| crystal | space group | system | theory | result |
|---|---|---|---|---|
| A15 V₃Si | - | gallium dopant on a silicon site, 1 of 8 replaced | optB86b-vdW | D(E) averaged from about 0.4 eV below to about 0.4 eV above EF 1.279 states/eV per atom |
| MgLa2Zn3Al4 | P-4m2 | neutral Mg-on-La antisite, 30-atom cell | r2SCAN+SOC | D(E) averaged from about 0.4 eV below to about 0.4 eV above EF 0.334 states/eV per atom |
| Hf3 N6 Ta1 Zr2 | P3m1, No. 156 | oxygen dopant on a nitrogen site (site 5 of 6), 1 of 24 replaced | vdW-DF3-opt2 | D(E) averaged from about 0.4 eV below to about 0.4 eV above EF 0.295 states/eV per atom |
| BaLaO | P4/nmm | Sr substituting for La, 1 in 8 | HSE | D(E) averaged from about 0.4 eV below to about 0.4 eV above EF 0.794 states/eV per atom |
| Co5 Fe2 Ge1 | Pbam, No. 55 | - | LDA | D(E) averaged from about 0.4 eV below to about 0.4 eV above EF 1.030 states/eV per atom; spin polarization near the Fermi level -34.38 %; maximum site-projected spin moment 2.599 μ_B |
| FePtNi2 | P4/mmm | neutral Fe-on-Ni antisite, 32-atom cell | BEEF-vdW | D(E) averaged from about 0.4 eV below to about 0.4 eV above EF 0.887 states/eV per atom; spin polarization near the Fermi level -58.26 %; net spin magnetization integrated over the cell 40.19 μ_B; maximum site-projected spin moment 3.017 μ_B |
| D022 NbAl₃ | I4/mmm, No. 139 | bismuth dopant on an aluminum site (site 1 of 2), 1 of 27 replaced | r²SCAN | D(E) averaged from about 0.4 eV below to about 0.4 eV above EF 0.230 states/eV per atom |
| TiNbAl2 | P4/mmm | neutral Ti-on-Al antisite, 32-atom cell | HSEsol | D(E) averaged from about 0.4 eV below to about 0.4 eV above EF 0.474 states/eV per atom |
| Ge3 Mg4 Sr1 | P4/mmm, No. 123 | - | rev-vdW-DF2 | D(E) averaged from about 0.4 eV below to about 0.4 eV above EF 0.164 states/eV per atom |
| L12 AuCu3 | Pm-3m | Ag substituting for Cu, 1 in 24 | GGA-PBEsol | D(E) averaged from about 0.4 eV below to about 0.4 eV above EF 0.296 states/eV per atom |
| Fe1 Si1 | Pm-3m, No. 221 | tin dopant on an iron site, Sn doping level: 6.25% | MS-B86bl | D(E) averaged from about 0.4 eV below to about 0.4 eV above EF 0.430 states/eV per atom; spin polarization near the Fermi level 33.08 %; net spin magnetization integrated over the cell 1.47 μ_B; maximum site-projected spin moment 0.623 μ_B |
| Al4 Ca2 In1 Pt3 | P-4m2, No. 115 | neutral calcium interstitial, 30-atom host supercell | TASK | D(E) averaged from about 0.4 eV below to about 0.4 eV above EF 0.393 states/eV per atom |